Simulation summary

| Crystal | Space group | Case | Theory | Remark | Result | experimental value |
|---|---|---|---|---|---|---|
| Mo2SnC | #160 | - | optB88-vdW | - | calculated band gap 0.00 eV | - |
| LaGa2 | #227 | - | r²SCAN+rVV10 | - | calculated band gap 0.00 eV | LaGa2 (P6/mmm): band gap = 0 eV (a metal, no gap) |
| MnRuRhGa | R3m | - | HSE06 hybrid DFT | - | D(E) averaged from about 0.4 eV below to about 0.4 eV above EF 0.318 states/eV per atom; maximum site-projected spin moment 4.029 μB | - |
| Ga5P2AsSb2 | I-4m2 | -3% biaxial strain in the (001) plane | DFT (PBEsol) | doubtful: the gap is so narrow that the bands may be inverted | electron effective mass 0.04 mₑ | - |
| SrPtGa | #198 | - | MACE-MPA-0 (machine-learned potential) | - | incompressibility 54 GPa | - |
| CsNaZnS2 | #15 | -1.5% uniaxial strain along [100] | HSE06 hybrid DFT | - | calculated minimum vertical band gap 3.537 eV; hole effective mass (harmonic mean over directions) 0.870 mₑ; strain-induced change in total energy 0.353 meV atom⁻¹; uniaxial stress (+ tensile, − compressive) -0.236 GPa | - |
| Al2Ga4SbPAs4 | #8 | - | DFT (PBEsol) | - | incompressibility 68 GPa | - |
| CoNi3Cu4 | #115 | - | PET-OMat-S (machine-learned potential) | - | average volume per atom 11.2 Å³/atom | - |
| ZnScBi | P4/nmm | - | vdW-DF2 | without LO-TO splitting | highest-frequency Γ mode without LO–TO splitting 199 cm-1 | - |
| Ti2MoCo | Fm-3m | - | r2SCAN meta-GGA | - | E_form -0.21 eV per atom | - |
| Ba2CoB2O6 | R-3m | +3.6% biaxial strain in the (0001) plane | optB88-vdW | - | spin polarisation near the Fermi level -99.95 %; maximum site-projected spin moment 2.596 μB | - |
| Ag5Al4 | #2 | - | PET-MAD-S 1.6 (machine-learned potential) | - | average volume per atom 16.5 Å³/atom | - |